{"formula": "La4PtNiPd2", "sg": "Pmm2", "xc": "DFT-PBEsol", "near-Fermi-level density of states (DOS, window half-width ≈ 0.4 eV) [states/eV per atom]": 0.761, "G_Hill [GPa]": 21.00, "polycrystalline Young's modulus (Hill) [GPa]": 57.72, "ω_max(Γ) of the simulation cell [cm-1]": 129.9, "La4PtPd3–La4PtNi3 mixing energy (Pmm2 endmembers as reference) [meV per atom]": 6.635, "VRH Poisson's ratio": 0.375}
{"formula": "HfTa2Nb2C5", "sg": "C2/m", "xc": "r²SCAN+SOC", "near-Fermi-level density of states (DOS, window half-width ≈ 0.4 eV) [states/eV per atom]": 0.302}
{"formula": "Mg3Ag2Ga9", "sg": "Immm", "xc": "DFT-HSE06", "near-Fermi-level density of states (DOS, window half-width ≈ 0.4 eV) [states/eV per atom]": 0.247}
{"formula": "YPt3As", "sg": "I4mm", "case": "Au on the Pt site (Au_Pt) (8-fold site), 1 in 15", "xc": "DFT-PBEsol", "near-Fermi-level density of states (DOS, window half-width ≈ 0.4 eV) [states/eV per atom]": 0.440}
{"formula": "Mg2Sc2Au2AgZn", "sg": "P-4m2", "case": "neutral antisite Mg on the Au sublattice (Mg_Au) (site 1 of 2), 32-atom cell", "xc": "DFT-PBEsol", "near-Fermi-level density of states (DOS, window half-width ≈ 0.4 eV) [states/eV per atom]": 0.516}
{"formula": "HfPt9Sn2", "sg": "P4/mmm", "case": "Cu on the Pt site (Cu_Pt) (site 3 of 4), 1 in 36", "xc": "r²SCAN+SOC", "near-Fermi-level density of states (DOS, window half-width ≈ 0.4 eV) [states/eV per atom]": 0.265}
{"formula": "TaNbMoAl9", "sg": "Cm", "xc": "r²SCAN+rVV10", "near-Fermi-level density of states (DOS, window half-width ≈ 0.4 eV) [states/eV per atom]": 0.186, "electron spin polarization in an energy window around EF [%]": 16.04, "highest spin magnetic moment among all atomic sites [μ_B]": 0.505}
{"formula": "Y2Zr2N3", "sg": "P-1", "case": "neutral antisite Zr on the Y sublattice (Zr_Y), 35-atom cell", "xc": "BEEF-vdW", "near-Fermi-level density of states (DOS, window half-width ≈ 0.4 eV) [states/eV per atom]": 0.386}
{"formula": "IrCoGe2", "sg": "Fm-3m", "case": "In substituting for Ge, 1 in 16", "xc": "DFT-r2SCAN", "near-Fermi-level density of states (DOS, window half-width ≈ 0.4 eV) [states/eV per atom]": 0.319, "electron spin polarization in an energy window around EF [%]": 18.70, "net spin magnetisation per cell [μ_B]": 13.62, "highest spin magnetic moment among all atomic sites [μ_B]": 1.533}
{"formula": "Y8BiTe4Se3", "sg": "R-3m", "case": "neutral Se interstitial (Se_i), 32-atom cell", "xc": "DFT-PBEsol", "near-Fermi-level density of states (DOS, window half-width ≈ 0.4 eV) [states/eV per atom]": 0.421}
{"formula": "fcc palladium", "case": "Zr substitutional (Zr_Pd), 1 in 27", "xc": "DFT-r2SCAN", "near-Fermi-level density of states (DOS, window half-width ≈ 0.4 eV) [states/eV per atom]": 1.417}
{"formula": "ZrPd6Zn", "sg": "P4/mmm", "case": "neutral O interstitial, 32-atom cell", "xc": "HSEsol", "near-Fermi-level density of states (DOS, window half-width ≈ 0.4 eV) [states/eV per atom]": 0.330}
{"formula": "Y2Au3Ga4Al", "sg": "C222", "xc": "MS1", "near-Fermi-level density of states (DOS, window half-width ≈ 0.4 eV) [states/eV per atom]": 0.344}
{"formula": "LaAuZn2Si", "sg": "C2", "case": "Al on the Si site (Al_Si), 1 in 5", "xc": "DFT-PBEsol", "near-Fermi-level density of states (DOS, window half-width ≈ 0.4 eV) [states/eV per atom]": 0.409}
{"formula": "Pt6AgIn", "sg": "P4/mmm", "case": "neutral antisite Pt on the In sublattice (Pt_In), 32-atom cell", "xc": "DFT-HSE06", "near-Fermi-level density of states (DOS, window half-width ≈ 0.4 eV) [states/eV per atom]": 0.691}
{"formula": "AgCuZnGeTe4", "sg": "I-4", "xc": "r²SCAN+SOC", "near-Fermi-level density of states (DOS, window half-width ≈ 0.4 eV) [states/eV per atom]": 0.130}
{"formula": "BaCa4Mg", "sg": "P4/mmm", "xc": "DFT-r2SCAN", "near-Fermi-level density of states (DOS, window half-width ≈ 0.4 eV) [states/eV per atom]": 1.106}
{"formula": "B2 RhIn", "case": "Sb on the Rh site (Sb_Rh), 1 in 16", "xc": "DFT-r2SCAN", "near-Fermi-level density of states (DOS, window half-width ≈ 0.4 eV) [states/eV per atom]": 0.485}
{"formula": "L12 MnNi3", "xc": "optPBE-vdW", "remark": "doubtful: the average over energy may be far from the value at the Fermi level itself, and can even change the other way", "near-Fermi-level density of states (DOS, window half-width ≈ 0.4 eV) [states/eV per atom]": 1.172, "electron spin polarization in an energy window around EF [%]": 8.77}
{"formula": "cubic BaFeO3", "sg": "Pm-3m", "case": "Cd substituting for Fe, 1 in 7", "xc": "DFT-PBEsol", "near-Fermi-level density of states (DOS, window half-width ≈ 0.4 eV) [states/eV per atom]": 0.260, "electron spin polarization in an energy window around EF [%]": -31.63, "net spin magnetisation per cell [μ_B]": 21.56}
{"formula": "Sc4Co3Zn", "sg": "P4/mmm", "case": "Al on the Zn site (Al_Zn), 1 in 4", "xc": "SOGGA", "near-Fermi-level density of states (DOS, window half-width ≈ 0.4 eV) [states/eV per atom]": 0.608, "electron spin polarization in an energy window around EF [%]": 6.18, "highest spin magnetic moment among all atomic sites [μ_B]": 0.540}
{"formula": "Y4RuIr2", "sg": "R-3m", "case": "neutral H interstitial defect (H_i), 28-atom cell", "xc": "DFT-r2SCAN", "near-Fermi-level density of states (DOS, window half-width ≈ 0.4 eV) [states/eV per atom]": 0.473}
{"formula": "CaPd2Ag4", "sg": "I4/mmm", "case": "neutral Ag interstitial (Ag_i), 28-atom cell", "xc": "DFT-r2SCAN", "near-Fermi-level density of states (DOS, window half-width ≈ 0.4 eV) [states/eV per atom]": 0.325}
{"formula": "Ti2Al3", "sg": "Fmmm", "xc": "AM05", "near-Fermi-level density of states (DOS, window half-width ≈ 0.4 eV) [states/eV per atom]": 0.737}
{"formula": "Zr2Hf2S6TeSe", "sg": "Cm", "xc": "rev-vdW-DF2", "near-Fermi-level density of states (DOS, window half-width ≈ 0.4 eV) [states/eV per atom]": 0.176, "ZrHfS3Se–ZrHfS3Te mixing energy (Cm endmembers as reference) [meV per atom]": -0.891}
{"formula": "Ti6NO", "sg": "P-31c", "xc": "DFT-HSE06", "near-Fermi-level density of states (DOS, window half-width ≈ 0.4 eV) [states/eV per atom]": 0.348}
{"formula": "LaIrSbO", "sg": "P4/nmm", "case": "neutral Ir-on-La antisite, 32-atom cell", "xc": "r²SCAN+SOC", "near-Fermi-level density of states (DOS, window half-width ≈ 0.4 eV) [states/eV per atom]": 0.265}
{"formula": "Co2NiAl5", "sg": "R-3m", "case": "Hg on the Al site (Hg_Al) (site 3 of 3), 5% Hg", "xc": "DFT-PBEsol", "near-Fermi-level density of states (DOS, window half-width ≈ 0.4 eV) [states/eV per atom]": 0.848, "electron spin polarization in an energy window around EF [%]": -45.74, "net spin magnetisation per cell [μ_B]": 12.49, "highest spin magnetic moment among all atomic sites [μ_B]": 1.292}
{"formula": "CaYNi2As2", "sg": "P-3m1", "case": "neutral As vacancy, 24-atom cell", "xc": "DFT-r2SCAN", "near-Fermi-level density of states (DOS, window half-width ≈ 0.4 eV) [states/eV per atom]": 0.535}
{"formula": "BaPd2SnSb", "sg": "P-1", "case": "Ca on the Ba site (Ca_Ba), 1 in 6", "xc": "DFT-PBEsol", "near-Fermi-level density of states (DOS, window half-width ≈ 0.4 eV) [states/eV per atom]": 0.499}
{"formula": "TiPd6In", "sg": "P4/mmm", "xc": "DFT (LDA)", "near-Fermi-level density of states (DOS, window half-width ≈ 0.4 eV) [states/eV per atom]": 0.517}
{"formula": "Ga2Al", "sg": "P4/mmm", "case": "neutral Al interstitial (Al_i), 54-atom cell", "xc": "DFT-PBEsol", "near-Fermi-level density of states (DOS, window half-width ≈ 0.4 eV) [states/eV per atom]": 0.391}